DFT results

| Crystal | Space group | Case | Functional | Calculated bandgap energy [eV] |
|---|---|---|---|---|
| Zr2Si2TeSe | P4mm | -2% biaxial strain in the (110) plane | PBEsol | 0.00 |